formula  space group  functional  remark  result
NaCu6O8  Fm-3m  r2SCAN meta-GGA  -  largest atomic moment 0.32 μB; magnetisation 0.19 T; size of the spin polarisation at Fermi level 68 %; lead of parallel spins over the best other order 5.3 meV per magnetic atom
EuZnF4  I41/a  r2SCAN meta-GGA  the magnetic order is undecided  largest atomic moment 6.72 μB; magnetisation 0.94 T; size of the spin polarisation at Fermi level 91 %; lead of parallel spins over the best other order 1 meV per magnetic atom
La2Ru2I  P-6m2  r2SCAN+rVV10  the magnetic order is undecided  largest atomic moment 0.66 μB; magnetisation 0.11 T; size of the spin polarisation at Fermi level 14 %; lead of parallel spins over the best other order 1 meV per magnetic atom
Pb₂TiTcO₆  C2/m  HSE06 hybrid DFT  -  largest atomic moment 1.67 μB; magnetisation 0.00 T; lead of parallel spins over the best other order -64 meV per magnetic atom
MgMnNi₃Cu  R3m  r2SCAN meta-GGA  -  largest atomic moment 4.05 μB; magnetisation 0.81 T; size of the spin polarisation at Fermi level 48 %; lead of parallel spins over the best other order 87 meV per magnetic atom
LiNbIrSn  F-43m  r2SCAN meta-GGA  -  largest atomic moment 0.74 μB; magnetisation 0.18 T; size of the spin polarisation at Fermi level 99 %; lead of parallel spins over the best other order 55 meV per magnetic atom
Mn₄FeGeSb₂  C222₁  r2SCAN meta-GGA  -  largest atomic moment 3.88 μB; magnetisation 1.50 T; size of the spin polarisation at Fermi level 3 %; lead of parallel spins over the best other order 17 meV per magnetic atom
YCoH3  Cmcm  DFT (PBE)  -  largest atomic moment 0.59 μB; magnetisation 0.00 T; lead of parallel spins over the best other order -33 meV per magnetic atom